We ran MS2 on monoclinic hafnium dioxide [P21/c] (remark: doubtful: it includes the strain energy of another functional's geometry) and found that its relative energy (fluorite-type polymorph taken as zero) is -81.53 meV per atom.